Calculated properties

When the dication [TiO(C2H6O2)(H2O)3]²⁺ in water (octahedral, singlet, ligand bound by 2 alcohol OH, protonated at coordinated alcohol O ×2; ligand, in any protonation state: ethylene glycol) is calculated with B3LYP-D4/C-PCM with 12 explicit outer waters, the mean Ti–OH bond length to the ligand's alcohol group is 2.312 Å, the Ti–oxo bond length (avg.) is 1.627 Å, the mean bond length ⟨Ti–O_w⟩ is 2.053 Å, the number of hydrogen bonds accepted from the solute by outer-shell water molecules is 8 and the total number of HBs accepted from the outer solvating waters is 2.